{"formula": "HCOO adsorbed on Rh(211) precovered with 1.7 hfac per nm²", "case": "1.78 nm² cell, hfac: hexafluoroacetylacetonate", "xc": "RPBE//rev-vdW-DF2", "remark": "the same calculation in rev-vdW-DF2 missed its lab check on clean surfaces; the layer has a lower arrangement that the search missed; the search may have missed a lower arrangement of the layer; the clean surface's cell may differ in width", "adsorption energy difference from the bare surface (positive if weaker) [eV]": 0.03}
{"formula": "CH3O adsorbed on Mo(321) precovered with 1.8 acac per nm²", "case": "1.67 nm² cell, acac: acetylacetonate", "xc": "optB88-vdW//rev-vdW-DF2", "remark": "the same calculation in rev-vdW-DF2 missed its lab check on clean surfaces; the layer has a lower arrangement that the search missed; the clean surface's cell may differ in width", "adsorption energy difference from the bare surface (positive if weaker) [eV]": -0.04}
{"formula": "adsorbed COOH on chd-precovered (1.2 nm⁻²) Ru(10-15)", "case": "1.69 nm² cell, chd: 1,3-cyclohexadiene", "xc": "rev-vdW-DF2", "remark": "this method missed its lab check on clean surfaces; the clean surface's cell may differ in width", "adsorption energy difference from the bare surface (positive if weaker) [eV]": 0.06}